Calculated properties

Within HSE, K2CdSiTe4 (I-42m) is found to have a theoretical direct band gap of 1.932 eV.